Relaxed structures from a DFT study of the reaction chd* → cyclo[CH2CHCHCHCHCH]* + H* on Mo(110) precovered with 1.7 PhEt per nm²

They can include metastable forms and reference structures, such as a clean host or a free molecule. Learned potentials proposed many of the starting structures, and made any amorphous part.

A slab (C24H30Mo100), relaxed in rev-vdW-DF2 with the first 50 atoms held:
154
Lattice="13.6343 0 0 -4.5448 12.8545 0 0 0 25" pbc="T T F"
Mo 0 0 6
Mo 2.727 0 6
Mo 5.454 0 6
Mo 8.181 0 6
Mo 10.907 0 6
Mo -0.909 2.571 6
Mo 1.818 2.571 6
Mo 4.545 2.571 6
Mo 7.272 2.571 6
Mo 9.998 2.571 6
Mo -1.818 5.142 6
Mo 0.909 5.142 6
Mo 3.636 5.142 6
Mo 6.363 5.142 6
Mo 9.089 5.142 6
Mo -2.727 7.713 6
Mo 0 7.713 6
Mo 2.727 7.713 6
Mo 5.454 7.713 6
Mo 8.181 7.713 6
Mo -3.636 10.284 6
Mo -0.909 10.284 6
Mo 1.818 10.284 6
Mo 4.545 10.284 6
Mo 7.272 10.284 6
Mo 0.909 1.286 8.226
Mo 3.636 1.286 8.226
Mo 6.363 1.286 8.226
Mo 9.089 1.286 8.226
Mo 11.816 1.286 8.226
Mo 0 3.856 8.226
Mo 2.727 3.856 8.226
Mo 5.454 3.856 8.226
Mo 8.181 3.856 8.226
Mo 10.907 3.856 8.226
Mo -0.909 6.427 8.226
Mo 1.818 6.427 8.226
Mo 4.545 6.427 8.226
Mo 7.272 6.427 8.226
Mo 9.999 6.427 8.226
Mo -1.818 8.998 8.226
Mo 0.909 8.998 8.226
Mo 3.636 8.998 8.226
Mo 6.363 8.998 8.226
Mo 9.089 8.998 8.226
Mo -2.727 11.569 8.226
Mo 0 11.569 8.226
Mo 2.727 11.569 8.226
Mo 5.454 11.569 8.226
Mo 8.181 11.569 8.226
Mo 2.721 0.01 10.44
Mo 8.182 0.002 10.439
Mo 4.545 2.557 10.45
Mo 9.997 2.563 10.438
Mo -1.814 5.135 10.444
Mo 6.353 5.142 10.43
Mo -0.004 7.726 10.448
Mo 5.478 7.712 10.446
Mo 8.18 7.726 10.439
Mo 1.821 10.281 10.426
Mo 9.992 10.288 10.438
Mo 10.903 0.001 10.458
Mo 1.812 2.582 10.473
Mo 7.275 2.57 10.478
Mo 12.717 2.568 10.454
Mo 3.647 5.122 10.453
Mo 0.904 5.153 10.457
Mo 9.085 5.151 10.47
Mo 2.748 7.702 10.467
Mo 10.891 7.716 10.472
Mo -0.924 10.299 10.469
Mo 4.526 10.293 10.451
Mo 7.268 10.277 10.466
Mo 0.919 12.841 10.469
Mo -4.53 12.85 10.456
Mo -0.008 11.57 12.533
Mo 0.899 1.342 12.571
Mo 3.627 1.289 12.571
Mo 6.347 1.282 12.644
Mo 11.853 1.317 12.56
Mo -0.007 3.88 12.609
Mo 2.714 3.888 12.588
Mo 8.227 3.859 12.569
Mo 10.921 3.869 12.594
Mo -0.907 6.424 12.612
Mo 1.777 6.427 12.582
Mo 10.04 6.388 12.563
Mo 0.9 8.997 12.573
Mo 3.602 8.971 12.554
Mo 6.297 8.989 12.561
Mo 5.448 11.549 12.638
Mo 8.174 11.585 12.631
Mo 9.101 1.29 12.726
Mo 5.448 3.875 12.701
Mo 7.261 6.412 12.662
Mo 4.527 6.45 12.737
Mo -1.802 8.983 12.652
Mo 9.083 8.989 12.699
Mo -2.722 11.587 12.725
Mo 2.708 11.551 12.721
C 7.016 4.692 14.625
C 6.749 0.116 14.744
C -2.218 10.153 14.748
C 7.639 1.272 14.783
C 4.56 4.967 14.828
C 7.208 6.122 14.837
C 6.038 6.963 14.752
C -3.086 8.978 14.777
C 8.568 10.464 14.757
C 4.146 11.453 14.785
C 9.439 11.635 14.772
C 5.042 12.604 14.79
C 9.058 1.082 14.939
C 5.705 4.096 14.874
H 7.9 4.08 14.899
C 4.675 6.423 14.901
C 9.124 9.142 14.913
C -2.764 11.488 14.934
C 2.715 11.625 14.932
H 5.725 0.272 15.103
H -2.659 8.041 15.147
H 6.151 8.009 15.084
H -1.194 10.015 15.112
H 4.551 10.501 15.141
H 7.539 10.593 15.109
H 6.067 12.453 15.14
H 9.016 12.576 15.136
H 7.236 2.194 15.194
H 3.605 4.551 15.178
H 8.11 6.463 15.347
H 9.652 1.843 15.446
H 5.603 3.142 15.394
H 8.546 8.384 15.441
H 3.74 8.248 15.499
H 2.154 9.627 15.503
H 0.845 10.802 15.547
H -0.949 12.475 15.503
H 2.159 0.641 15.585
H 2.674 6.844 15.57
C 3.706 7.18 15.784
C 1.915 10.667 15.786
C -2.014 12.477 15.799
C 4.017 7.028 17.278
C 2.145 10.879 17.287
C -2.141 12.164 17.296
H 5.031 7.392 17.509
H -1.743 11.163 17.523
H 3.963 5.973 17.586
H 3.201 10.716 17.551
H 1.879 11.905 17.585
H -3.194 12.188 17.614
H 2.959 0.042 17.9
H 3.302 7.599 17.89
H 1.534 10.182 17.881
